crystal, system, functional, remark, gallium-71 quadrupolar coupling C_Q [MHz]
a-Ga₂O₃, "Ga atom (bonded to 4 O at 1.82 to 2.00 Å), defect-free, quenched sample 4", LAK on r2SCAN geometries, such values missed their lab check; a learned potential made the glass, 26.1
a-InGaZnO₄, "Ga atom (bonded to 5 O; 2.36 Å from the defect) at interstitial H (charge +1; as a hydroxyl; nearest metals Ga at 2.4 Å, Zn at 2.4 Å, Zn at 2.5 Å, Zn at 2.8 Å and Ga at 2.9 Å)", LAK on r2SCAN geometries, such values missed their lab check; a learned potential made the glass, 10.3